Relaxed structures from a DFT study of interstitial H near the interface of SiO2 on Si0.75Ge0.25(110) strained to Si

They can include metastable forms and reference structures, such as a clean host or a free molecule. Learned potentials proposed many of the starting structures, and made any amorphous part.

A periodic cell (Ge48H13O146Si256, charge -1), relaxed in HSE06:
463
Lattice="10.8886 11.5491 0 -10.8886 11.5491 0 -0.1192 0.8476 31.2664" pbc="T T T"
Si 1.512 4.1 0.558
Si -2.924 6.084 0.642
Si -9.389 11.874 0.646
Si 1.499 11.871 0.643
Si 1.511 15.646 0.559
Si -2.921 17.634 0.643
Si 2.865 6.043 0.684
Si 1.467 7.905 0.658
Si -8.159 9.885 0.731
Si 2.732 9.884 0.723
Si -2.952 13.719 0.657
Si 7.937 13.721 0.656
Si 2.862 17.591 0.687
Si 1.467 19.454 0.67
Si -2.826 9.943 0.814
Si 8.066 9.944 0.815
Si -7.987 13.758 0.793
Si 2.901 13.754 0.793
Si -4.182 8.039 0.853
Si 6.711 8.039 0.854
Si -4.26 11.777 0.869
Si 6.63 11.778 0.869
Si -4.201 15.691 0.854
Si 6.684 15.691 0.855
Si 0.001 0.309 2.52
Si -1.389 2.212 2.471
Si 0.018 4.131 2.462
Si -1.396 6.03 2.471
Si 0.002 11.854 2.517
Si -1.389 13.755 2.47
Si 0.018 15.674 2.464
Si -1.393 17.576 2.474
Ge 0.014 7.957 2.566
Si -1.352 9.93 2.622
Ge 0.014 19.505 2.583
Si -1.349 21.48 2.624
Si 4.027 6.051 2.718
Si -6.899 9.909 2.714
Si 3.99 9.909 2.707
Si 4.026 17.599 2.72
Ge -5.496 7.997 2.807
Ge 5.394 7.999 2.805
Si -5.543 11.801 2.796
Si 5.347 11.801 2.795
Si -6.84 13.735 2.803
Si 4.047 13.732 2.803
Ge -5.484 15.679 2.826
Ge 5.402 15.676 2.827
Si 1.28 4.17 4.494
Si -2.689 6.046 4.5
Si 1.234 11.819 4.549
Si -2.727 13.744 4.471
Si 8.164 13.752 4.471
Si 1.283 15.712 4.495
Si -2.686 17.597 4.5
Si 2.666 6.053 4.605
Si 1.297 7.949 4.6
Ge -2.702 9.908 4.609
Ge 2.648 9.906 4.647
Ge 8.185 9.91 4.606
Si -9.655 11.824 4.552
Si -4.103 11.842 4.624
Si 6.792 11.849 4.62
Si 2.665 17.598 4.609
Si 1.299 19.495 4.621
Si -4.063 7.947 4.681
Si 6.827 7.948 4.681
Ge -8.246 9.907 4.653
Ge 2.609 13.75 4.657
Ge -8.284 13.757 4.652
Si -4.024 15.681 4.668
Si 6.858 15.684 4.671
Si -0.041 0.248 6.516
Ge -1.423 2.175 6.487
Ge -0.023 4.16 6.501
Si 4.089 6.044 6.499
Si -1.409 6.088 6.473
Si -0.034 7.967 6.524
Si -0.039 11.793 6.514
Ge -1.426 13.716 6.485
Ge -0.023 15.7 6.499
Si -1.391 17.64 6.468
Si 4.082 17.593 6.504
Si -5.456 7.97 6.576
Si 5.431 7.981 6.571
Si -6.801 9.901 6.571
Si -1.375 9.886 6.588
Si 4.092 9.915 6.568
Si -5.436 11.816 6.561
Si 5.468 11.814 6.557
Ge -6.817 13.765 6.594
Ge 4.081 13.762 6.598
Si -5.415 15.698 6.554
Si 5.476 15.7 6.568
Si -0.029 19.532 6.556
Si -1.377 21.442 6.585
Si 1.363 7.98 8.402
Ge -2.77 17.617 8.422
Si 1.323 4.105 8.494
Ge 2.72 6.035 8.458
Ge -2.727 6.068 8.47
Si -4.139 7.992 8.522
Si 6.744 8.012 8.525
Si -8.149 9.876 8.504
Si -2.768 9.897 8.489
Si 2.738 9.868 8.493
Si 8.141 9.904 8.497
Ge -9.543 11.818 8.474
Si -4.103 11.822 8.484
Ge 1.341 11.809 8.473
Si 6.791 11.824 8.492
Si -2.767 13.744 8.472
Si 8.124 13.747 8.474
Si -8.194 13.775 8.534
Si 2.697 13.765 8.532
Si -4.118 15.655 8.493
Si 1.336 15.657 8.483
Si 6.788 15.67 8.498
Ge 2.717 17.601 8.473
Si 1.339 19.549 8.477
Si -0.041 0.286 10.435
Si -1.39 2.215 10.39
Si -0.045 4.141 10.406
Si 4.068 6.095 10.428
Ge -1.21 6.247 10.393
Si 0.263 8.361 10.43
H 1.234 9.684 10.445
Si -1.433 9.946 10.409
Ge -5.486 11.817 10.443
Si -0.049 11.824 10.433
Ge 5.398 11.805 10.443
Si -1.394 13.75 10.389
Si -0.016 15.647 10.406
Ge -1.342 17.626 10.394
Si 4.082 17.636 10.427
Si 0.017 19.584 10.428
Si -1.376 21.462 10.409
Si -5.454 7.987 10.478
Si 5.426 7.993 10.478
Si -6.851 9.86 10.469
Si 4.019 9.856 10.468
Si 4.01 13.749 10.464
Si -6.881 13.753 10.464
Ge -5.48 15.681 10.457
Ge 5.42 15.671 10.457
Si 1.308 4.098 12.333
Ge -2.714 6.06 12.328
Si -9.543 11.805 12.349
Si 1.341 11.792 12.345
Si -2.757 13.747 12.309
Si 8.132 13.75 12.309
Si 1.321 15.647 12.343
Ge 2.676 17.614 12.346
Ge 2.677 6.05 12.364
Si -4.139 7.975 12.435
Si 6.742 7.997 12.433
Si -8.181 9.902 12.412
Ge -2.748 9.898 12.391
Si 2.707 9.891 12.425
Ge 8.159 9.906 12.382
Si -4.117 11.842 12.404
Si 6.775 11.845 12.397
Si -8.218 13.739 12.389
Si 2.672 13.726 12.39
Si -4.107 15.645 12.407
Si 6.799 15.663 12.403
Ge -2.755 17.607 12.379
Si 1.31 19.573 12.399
Si 1.332 8.003 12.479
Ge -1.364 2.223 14.238
Ge -1.365 13.763 14.24
Si 0.01 4.163 14.285
Si -1.372 6.062 14.294
Ge 4.111 6.066 14.332
Si -5.475 11.834 14.32
Ge 0.021 11.779 14.337
Si 5.427 11.832 14.324
Si -6.837 13.727 14.294
Si 4.061 13.723 14.289
Si -5.46 15.621 14.326
Si 5.43 15.623 14.312
Si 0.011 15.702 14.286
Si -1.354 17.613 14.298
Ge 4.102 17.615 14.325
Si -0.027 19.531 14.344
Ge 0.017 23.333 14.338
Si -5.461 8.034 14.386
Si -0.033 7.965 14.382
Si 5.427 8.043 14.393
Si -6.853 9.922 14.379
Si -1.399 9.86 14.368
Si 4.04 9.934 14.386
Si -1.402 21.415 14.368
Si 1.458 4.106 16.142
Si 1.462 15.646 16.142
Ge -2.814 6.055 16.188
Si -4.13 11.826 16.244
Si 6.766 11.833 16.248
Si -8.112 13.726 16.249
Si 2.783 13.718 16.244
Si 6.741 15.638 16.248
Ge -2.808 17.606 16.187
Si 2.732 6.039 16.265
Si -2.81 9.908 16.251
Si 8.079 9.91 16.253
Si 1.36 11.849 16.324
Si -9.529 11.853 16.322
Ge -2.681 13.741 16.261
Ge 8.209 13.748 16.26
Si -4.139 15.635 16.251
Si 2.73 17.583 16.259
Si -4.199 8.02 16.383
Ge 1.305 7.975 16.38
Si 6.694 8.019 16.384
Si -8.178 9.927 16.362
Si 2.715 9.926 16.37
Ge 1.307 19.522 16.353
Si -1.373 5.941 18.045
Si -1.366 17.485 18.041
Si 0.194 4.204 18.06
Si 0.197 15.745 18.059
Si -1.211 2.334 18.166
Si 4.045 5.983 18.198
Si -1.48 9.978 18.162
Si -5.436 11.796 18.197
Si -0.026 11.813 18.246
Si 5.457 11.796 18.199
Si -6.768 13.731 18.193
Si 4.119 13.727 18.192
Si -1.211 13.875 18.167
Si -5.434 15.653 18.215
Si 5.45 15.65 18.213
Si 4.043 17.531 18.193
Si -0.231 19.527 18.237
Si -1.476 21.529 18.159
Si -0.027 23.368 18.244
Si -0.234 7.978 18.256
Si -5.607 7.947 18.358
Si 5.286 7.947 18.361
Si -6.892 9.978 18.365
Si 4 9.979 18.37
O -2.278 17.044 19.348
O -2.283 5.497 19.353
H -7.685 13.724 19.37
H 3.199 13.717 19.367
O -2.239 14.297 19.386
O 8.648 14.299 19.386
O 1.048 4.35 19.479
O -4.465 11.73 19.527
O 6.429 11.731 19.529
O 1.049 15.892 19.48
O 3.128 5.963 19.563
O -2.358 10.128 19.555
O 8.536 10.128 19.553
O -10.033 11.596 19.616
O 0.857 11.589 19.618
O -4.488 15.644 19.573
O 6.396 15.643 19.57
O 3.124 17.511 19.557
O -7.764 10.286 19.744
O -4.803 7.687 19.795
O 6.093 7.685 19.797
O 3.133 10.289 19.753
Si -2.918 4.121 19.922
Si -2.914 15.67 19.922
Si 1.92 5.34 20.421
Si 1.919 16.887 20.418
Si 0.286 7.93 20.528
Si -3.467 10.87 20.454
Si 7.428 10.87 20.454
Si 0.287 19.479 20.511
Si -9.117 10.659 20.566
Si 1.776 10.657 20.57
O 1.035 6.561 20.995
O 1.088 9.261 20.989
O 1.032 18.11 20.986
O 1.079 20.812 20.98
H -1.019 7.96 21.213
H -1.026 19.503 21.181
Si -4.777 8.2 21.32
Si 6.118 8.2 21.321
O -4.233 9.721 21.296
O 6.663 9.72 21.295
O -2.63 4.126 21.487
O -2.818 11.905 21.511
O 8.076 11.905 21.511
O -2.621 15.678 21.485
O 2.494 4.515 21.674
O 2.496 16.069 21.674
O -8.934 11.468 21.944
O 1.956 11.47 21.947
O -6.252 8.231 22.003
O 4.644 8.232 22.005
O -3.9 7.227 22.293
O -3.892 18.776 22.294
O -7.81 13.655 22.584
O 3.076 13.659 22.584
O -5.944 15.52 22.574
O 4.944 15.521 22.574
Si -7.54 15.239 22.735
Si 3.349 15.242 22.736
Si -2.174 4.598 22.937
Si -2.17 16.149 22.938
O -1.712 6.156 23.01
Si -3.193 12.382 23.006
Si 7.697 12.382 23.006
O -4.283 13.563 23.02
O 6.604 13.56 23.019
O -1.705 17.706 23.011
Si -8.817 12.53 23.151
Si 2.072 12.531 23.153
O -0.938 3.713 23.45
Si -2.788 7.275 23.487
O -0.936 15.262 23.453
Si -2.781 18.825 23.488
O 0.696 1.686 23.635
Si -6.435 8.347 23.606
Si 4.461 8.347 23.608
O 0.696 13.235 23.639
Si -4.81 14.966 23.6
Si 6.077 14.963 23.6
O -2.466 8.866 23.663
O -2.458 20.416 23.664
O -3.531 4.38 23.815
O -3.873 11.16 23.778
O 7.018 11.158 23.777
O -1.861 12.818 23.78
O 9.027 12.819 23.782
O -3.53 15.933 23.811
O -7.665 9.301 23.978
O 3.234 9.305 23.981
Si -0.687 2.289 24.179
O 4.109 6.88 24.215
O -5.057 8.917 24.25
Si -0.687 13.837 24.181
O 4.106 18.429 24.216
O 2.935 4.057 24.266
O 5.84 8.913 24.253
O 2.935 15.61 24.267
Si -3.654 9.712 24.409
Si 7.241 9.712 24.411
O -8.213 11.786 24.46
O 2.68 11.789 24.461
H 0.409 9.194 24.811
O 0.81 10.061 24.835
H 0.396 20.747 24.828
O 0.802 21.612 24.837
O -3.053 6.852 25.049
Si -8.492 10.274 24.971
Si 2.404 10.277 24.972
O -5.549 14.829 25.043
O 5.337 14.826 25.043
O -3.046 18.402 25.05
Si -6.995 15.356 25.555
Si 3.893 15.357 25.555
Si 3.605 6.707 25.747
Si 3.607 18.257 25.75
O -0.774 2.542 25.785
O -0.775 14.089 25.787
O 2.003 6.96 25.857
O 2.006 18.513 25.866
O -3.288 9.935 25.965
O 7.609 9.938 25.965
O -0.596 7.151 26.134
O -0.592 18.702 26.139
O -1.823 4.886 26.34
O 4.003 5.242 26.301
Si -2.078 6.479 26.29
O -1.818 16.435 26.341
O 4.006 16.792 26.302
Si -2.073 18.029 26.293
O -8.002 10.032 26.501
O 2.892 10.037 26.503
H -4.218 12.265 26.477
H 6.67 12.264 26.478
O -7.629 14.245 26.521
O 3.257 14.248 26.522
O -6.516 7.849 26.582
O 4.367 7.847 26.583
Si 0.807 7.045 26.939
Si 0.81 18.594 26.947
Si -1.421 3.448 26.96
Si -4.108 10.9 26.99
Si 6.784 10.9 26.991
Si -1.421 14.996 26.961
O -5.563 10.273 27.194
O 5.332 10.265 27.193
Si -6.804 9.278 27.285
Si 4.087 9.277 27.285
O -2.753 7.042 27.641
O -2.748 14.361 27.647
O 8.142 14.36 27.648
O -2.749 18.591 27.643
O -9.496 12.867 27.819
O 1.391 12.868 27.817
O 0.888 5.785 27.916
O 1.007 8.328 27.882
O 0.889 17.33 27.919
O 1.008 19.872 27.897
Si -8.226 13.847 27.954
Si 2.662 13.847 27.955
O -0.394 3.606 28.201
O -0.395 15.153 28.203
O -3.387 10.901 28.432
O 7.504 10.903 28.433
O -1.003 12.042 28.573
O 9.888 12.042 28.575
O 2.187 3.65 28.711
O -1.194 9.447 28.731
O 2.186 15.196 28.716
O -1.193 20.996 28.735
Si 0.805 4.476 28.832
O -7.022 8.888 28.843
O 3.87 8.889 28.844
O -7.125 13.065 28.845
O 3.764 13.064 28.844
Si 0.804 16.022 28.835
O -3.498 4.964 28.936
O -3.496 16.514 28.939
Si -3.461 6.56 29.005
Si -10.329 12.133 28.986
Si 0.557 12.133 28.984
Si -3.422 14.919 29.013
Si 7.467 14.918 29.012
Si -3.458 18.11 29.006
O -4.968 7.148 29.089
Si 0.369 9.197 29.066
O 1.127 10.625 29.138
Si -1.945 10.831 29.105
Si 8.945 10.832 29.107
O -4.944 14.411 29.102
O 5.945 14.409 29.101
O -4.964 18.699 29.089
Si 0.368 20.746 29.076
O 1.128 22.174 29.144
Si -6.121 7.993 29.856
Si 4.771 7.994 29.856
Si -6.079 13.636 29.934
Si 4.811 13.634 29.934
O -2.577 6.993 30.302
O -2.572 14.481 30.331
O 8.317 14.484 30.331
O -2.573 18.542 30.303
O 0.564 4.86 30.381
O -10.207 12.881 30.415
O 0.68 12.88 30.413
O 0.562 16.407 30.384
O 0.502 8.52 30.52
O 0.494 20.076 30.535
O 3.783 6.992 30.657
O -2.049 10.919 30.705
O 8.843 10.922 30.707
O 3.779 18.542 30.659
O -5.369 12.477 30.801
O 5.522 12.476 30.801
O -5.372 9 30.868
O 5.52 9 30.869
H -7.33 10.754 30.863
H 3.558 10.757 30.85
O -6.896 14.613 30.927
O 3.992 14.61 30.927
H -5.294 16.579 31.003
H 5.592 16.577 31.003
